{"formula": "In2PSb", "sg": "#5", "xc": "HSE06 hybrid DFT", "shortest distance between two atoms [Å]": 2.567}
{"formula": "Nb2GaC MAX phase", "case": "substitutional Pt impurity at the Ga site, site fraction 1/8", "xc": "DFT (PBEsol)", "density of states within about 0.4 eV of the Fermi level [states/eV per atom]": 0.397}
{"formula": "tetragonal scheelite BiVO4", "case": "substitutional Ag impurity at the vanadium site, site fraction 1/4", "xc": "DFT (PBEsol)", "substitution energy [eV]": 11.1}
{"formula": "RhPdZnGa", "sg": "P4mm", "xc": "r2SCAN meta-GGA", "volume [Å³ per atom]": 14}
{"formula": "Ti2ZrMoSe8", "case": "substitutional Sb impurity at the Se site (next to 1 Mo and 2 Ti) in a sheet, site fraction 1/16", "xc": "r2SCAN meta-GGA", "remark": "doubtful", "work function [eV]": 5.5}
{"formula": "Si", "sg": "#206", "case": "Pb substitutional, site fraction 1/64", "xc": "r2SCAN+rVV10", "substitution energy [eV]": 1.2}
{"formula": "IrSn2", "sg": "Fm-3m", "case": "Pt substituting for Ir, 1 in 8", "xc": "DFT-LDA", "density of states within about 0.4 eV of the Fermi level [states/eV per atom]": 0.431}
{"formula": "Cd4HgZnS6", "sg": "P3m1", "case": "neutral Cd vacancy (site 4 of 4), 36-atom cell", "xc": "PBEsol+D3", "remark": "doubtful: the moment doesn't fit the electron count, so bands are partly filled on this k-mesh", "calculated widest gap near the Fermi level [eV]": 0.883, "calculated gap between filled and empty levels [eV]": 0.000}
{"formula": "Zr4ZnIn(110) slab", "sg": "#12", "case": "3.6 Å thick layer", "xc": "r2SCAN meta-GGA", "surface energy [J/m²]": 1.7}
{"formula": "Zr2TiMo3N6", "sg": "#149", "case": "neutral Ti on the Mo site (site 1 of 3), 36-atom simulation cell", "xc": "r2SCAN meta-GGA", "density of states within about 0.4 eV of the Fermi level [states/eV per atom]": 0.327}
{"formula": "Mg6Pd5Sn", "sg": "#71", "xc": "HSE06 hybrid DFT", "remark": "doubtful: it includes the strain energy of another functional's geometry", "formation energy [eV per atom]": -0.7}
{"formula": "Ir4Pt2AlCo5", "sg": "#139", "xc": "PET-OMat-S (machine-learned potential)", "formation energy [eV per atom]": -0.1}